compound & symmetry & functional & net magnetic moment μ [μ_B/atom] \\
\hline
rhombohedral Co$_{2}$PdRhSe$_{6}$ & R3 & r²SCAN & 0.11 \\
monoclinic CsYFeS$_{3}$ & P2$_{1}$/m & r²SCAN+rVV10 & 0.00 \\
tetragonal Ba$_{2}$PaZrO$_{6}$ & P4/mmm & r²SCAN & 0.08 \\
rhombohedral LiV$_{2}$O$_{4}$ & R-3m & r²SCAN+U & 0.43 \\
V3PdC & C2/m & r²SCAN & 0.00 \\
monoclinic Na$_{2}$PuHf$_{2}$Se$_{6}$ & C2/m & r²SCAN+rVV10 & 0.00 \\
tetragonal FePt$_{2}$Cu & I4/mmm & r²SCAN & 1.01 \\
orthorhombic BaNp$_{2}$F$_{11}$ & Ima2 & r²SCAN+U & 0.36 \\
triclinic C$_{11}$H$_{12}$CuMoN$_{2}$O$_{9}$P$_{2}$ & P-1 & r²SCAN+rVV10 & 0.03 \\
monoclinic Bi$_{2}$CrS$_{4}$ & C2/m & r²SCAN & 0.57 \\
hexagonal Gd$_{3}$AgGeS$_{7}$ & P6$_{3}$ & r²SCAN & 0.58 \\
W2FeNi6 & C2/m & r²SCAN & 0.00 \\